Calculated properties

## amorphous In-Ga-Zn-O (In:Ga:Zn = 1:3:2), O atom (bonded to 1 In and 2 Ga; 3.98 Å from the defect) at an O vacancy (charge +2; the missing O was bonded to 2 In, 1 Ga and 1 Zn; nearest metals In at 2.1 Å, Ga at 2.2 Å, Zn at 2.5 Å, Zn at 3.6 Å and In at 3.6 Å)
r2SCAN meta-GGA results
remark: not checked against measurements; a learned potential made the glass; without the cell's charged background, about 0.2 eV higher per unit of positive charge; with the core hole its sign may differ
initial-state O 1s binding-energy shift (relative to its element's mean in the defect-free film): -0.07 eV
initial-state O 1s binding-energy shift (relative to the same atom without the defect): 0.32 eV

## amorphous In-Ga-Zn-O (In:Ga:Zn = 1:3:6), O atom (bonded to 1 In, 1 Ga and 1 Zn; 2.73 Å from the defect) at an O vacancy holding one H (charge +1; as H on metal; the missing O was bonded to 1 Ga and 2 Zn; nearest metals Ga at 1.8 Å, Zn at 1.9 Å, Zn at 2.3 Å, Zn at 2.6 Å and Ga at 3.3 Å)
r2SCAN meta-GGA results
remark: not checked against measurements; a learned potential made the glass; without the cell's charged background, about 0.2 eV higher per unit of positive charge; with the core hole its sign may differ
initial-state O 1s binding-energy shift (relative to its element's mean in the defect-free film): -0.27 eV
initial-state O 1s binding-energy shift (relative to the same atom without the defect): 0.16 eV

## amorphous InGaZnO4 of low density (5.24 g/cm³), O atom (bonded to 2 Ga and 1 Zn; 2.98 Å from the defect) at an O vacancy (charge +2; the missing O was bonded to 1 In and 2 Ga; nearest metals Ga at 1.9 Å, Ga at 2.0 Å, In at 2.6 Å, In at 3.0 Å and Zn at 3.5 Å)
r2SCAN meta-GGA results
remark: not checked against measurements; a learned potential made the glass; without the cell's charged background, about 0.2 eV higher per unit of positive charge; with the core hole its sign may differ
initial-state O 1s binding-energy shift (relative to its element's mean in the defect-free film): 0.69 eV
initial-state O 1s binding-energy shift (relative to the same atom without the defect): 0.53 eV

## a-GaZnO (Ga:Zn = 1:5), O atom (bonded to 4 Zn; 3.17 Å from the defect) at an O vacancy (charge 0; the missing O was bonded to 1 Ga and 2 Zn; nearest metals Ga at 1.6 Å, Zn at 1.7 Å, Zn at 2.4 Å, Zn at 2.8 Å and Zn at 2.8 Å)
r2SCAN meta-GGA results
remark: not checked against measurements; a learned potential made the glass; with the core hole its sign may differ
initial-state O 1s binding-energy shift (relative to its element's mean in the defect-free film): -0.37 eV
initial-state O 1s binding-energy shift (relative to the same atom without the defect): 0.02 eV

## amorphous In-Ga-Zn-O (In:Ga:Zn = 2:1:1), O atom (bonded to 4 In; 2.62 Å from the defect) at an O vacancy (charge +2; the missing O was bonded to 3 In and 1 Zn; nearest metals In at 2.2 Å, In at 2.6 Å, Zn at 2.7 Å, In at 2.7 Å and In at 3.3 Å)
r2SCAN meta-GGA results
remark: not checked against measurements; a learned potential made the glass; includes a lasting rearrangement of the glass; without the cell's charged background, about 0.2 eV higher per unit of positive charge; with the core hole its sign may differ
initial-state O 1s binding-energy shift (relative to its element's mean in the defect-free film): 0.89 eV
initial-state O 1s binding-energy shift (relative to the same atom without the defect): 0.56 eV

## amorphous In-Ga-Zn-O (In:Ga:Zn = 3:1:1), O atom (bonded to 3 In and 1 Ga; 3.72 Å from the defect) at an O vacancy holding two H (charge +2; as one H on metal and a hydroxyl; the missing O was bonded to 2 In and 2 Zn; nearest metals In at 2.0 Å, Zn at 2.2 Å, In at 2.4 Å, Zn at 2.7 Å and Zn at 3.1 Å)
r2SCAN meta-GGA results
remark: not checked against measurements; a learned potential made the glass; without the cell's charged background, about 0.2 eV higher per unit of positive charge; with the core hole its sign may differ
initial-state O 1s binding-energy shift (relative to its element's mean in the defect-free film): 0.22 eV
initial-state O 1s binding-energy shift (relative to the same atom without the defect): 0.10 eV

## amorphous In-Zn oxide (In:Zn = 1:1), O atom (bonded to 2 In and 2 Zn; to 3 In and 2 Zn without the defect; 3.20 Å from the defect) at an O vacancy holding one H (charge +1; as H on metal; the missing O was bonded to 4 In; nearest metals In at 2.1 Å, In at 2.2 Å, In at 2.8 Å, Zn at 3.2 Å and In at 3.2 Å)
r2SCAN meta-GGA results
remark: not checked against measurements; a learned potential made the glass; includes a lasting rearrangement of the glass; without the cell's charged background, about 0.2 eV higher per unit of positive charge; with the core hole its sign may differ
initial-state O 1s binding-energy shift (relative to its element's mean in the defect-free film): -0.49 eV
initial-state O 1s binding-energy shift (relative to the same atom without the defect): -0.54 eV

## amorphous In-Ga-Zn-O (In:Ga:Zn = 2:2:1), O atom (bonded to 2 Ga and 1 Zn; 3.03 Å from the defect) at interstitial H (charge +1; as a hydroxyl; nearest metals Ga at 2.3 Å, Zn at 2.6 Å, Ga at 2.9 Å, In at 3.1 Å and Ga at 3.2 Å)
r2SCAN meta-GGA results
remark: not checked against measurements; a learned potential made the glass; includes a lasting rearrangement of the glass; without the cell's charged background, about 0.2 eV higher per unit of positive charge; with the core hole its sign may differ
initial-state O 1s binding-energy shift (relative to its element's mean in the defect-free film): 0.42 eV
initial-state O 1s binding-energy shift (relative to the same atom without the defect): -0.04 eV

## amorphous In-Ga-Zn-O (In:Ga:Zn = 2:1:2), O atom (bonded to 1 In and 2 Zn; to 1 In and 3 Zn without the defect; 2.87 Å from the defect) at interstitial H (charge -1; as H on metal; nearest metals Zn at 1.6 Å, In at 2.1 Å, Zn at 2.5 Å, Ga at 2.5 Å and Zn at 3.2 Å)
r2SCAN meta-GGA results
remark: not checked against measurements; a learned potential made the glass; usually not the lowest form at this charge; includes a lasting rearrangement of the glass; without the cell's charged background, about 0.2 eV higher per unit of positive charge; with the core hole its sign may differ
initial-state O 1s binding-energy shift (relative to its element's mean in the defect-free film): -0.16 eV
initial-state O 1s binding-energy shift (relative to the same atom without the defect): 0.09 eV

## a-InGaO (In:Ga = 1:2), O atom (bonded to 3 Ga; 2.33 Å from the defect) at an O vacancy holding two H (charge +2; as one H on metal and a hydroxyl; the missing O was bonded to 4 Ga; nearest metals Ga at 1.8 Å, Ga at 2.0 Å, Ga at 2.2 Å, Ga at 2.2 Å and Ga at 3.3 Å)
r2SCAN meta-GGA results
remark: not checked against measurements; a learned potential made the glass; without the cell's charged background, about 0.2 eV higher per unit of positive charge; with the core hole its sign may differ
initial-state O 1s binding-energy shift (relative to its element's mean in the defect-free film): 0.54 eV
initial-state O 1s binding-energy shift (relative to the same atom without the defect): 0.50 eV

## a-InGaO (In:Ga = 1:1), O atom (bonded to 1 In and 2 Ga; 2.90 Å from the defect) at interstitial H (charge +1; as a hydroxyl; nearest metals In at 2.6 Å, Ga at 2.8 Å, In at 2.8 Å, Ga at 3.0 Å and Ga at 3.0 Å)
r2SCAN meta-GGA results
remark: not checked against measurements; a learned potential made the glass; without the cell's charged background, about 0.2 eV higher per unit of positive charge; with the core hole its sign may differ
initial-state O 1s binding-energy shift (relative to its element's mean in the defect-free film): 0.34 eV
initial-state O 1s binding-energy shift (relative to the same atom without the defect): 0.04 eV

## amorphous In-Ga-Zn-O (In:Ga:Zn = 5:1:6), O atom (bonded to 2 In and 2 Zn; 3.75 Å from the defect) at an O vacancy holding one H (charge -1; as H on metal; the missing O was bonded to 2 In and 2 Zn; nearest metals In at 1.6 Å, In at 1.9 Å, In at 2.5 Å, Zn at 2.5 Å and Zn at 2.8 Å)
r2SCAN meta-GGA results
remark: not checked against measurements; a learned potential made the glass; it may ionize in a larger cell; metals trap two of the electrons, and in HSE06 such forms are almost never as stable as charge +1; includes a lasting rearrangement of the glass; without the cell's charged background, about 0.2 eV higher per unit of positive charge; with the core hole its sign may differ
initial-state O 1s binding-energy shift (relative to its element's mean in the defect-free film): -0.35 eV
initial-state O 1s binding-energy shift (relative to the same atom without the defect): -0.10 eV